First-principles data

1. Ta5Mo in P-3m1: EAM (force field) cell volume per atom 17.5 Å^3/atom
2. TiCuB in Cmcm: DFT (PBEsol) cell volume per atom 10.6 Å^3/atom
3. MgZn3O4 in Cmmm: rigid-ion Morse (force field) cell volume per atom 9.2 Å^3/atom
4. YAg2Si2 in I4/mmm: PET-OMat-S (machine-learned potential) cell volume per atom 18.6 Å^3/atom
5. BeCd4Te5 in I-4: DFT (PBEsol) cell volume per atom 31.2 Å^3/atom
6. Sr2Si2As3P in C2: hybrid DFT (HSE06) cell volume per atom 24.8 Å^3/atom
7. CaZnAgSi2 in I-4m2: N12 cell volume per atom 17.5 Å^3/atom
8. MgZrO3 in Imma: DFT (PBEsol) cell volume per atom 11.8 Å^3/atom